DFT results

formula	space group	system	method	remark	surface energy [J/m2]
In5N4As	Imm2	(100) surface plane, 3.7 Å thick layer	AM05	doubtful: it includes the strain energy of another functional's geometry	0.73